First-principles data

Ga2Ir3Sr [P6/mmm] / PBEsol / mass per unit volume: 12.74 g cm⁻³ / N(EF): 0.59 per eV per atom
WZnNa2O5 [P4/nmm] / r2SCAN / mass per unit volume: 5.16 g cm⁻³ / decomposition energy (negative if stable): 87 meV per atom / cohesive energy: 4.96 eV per atom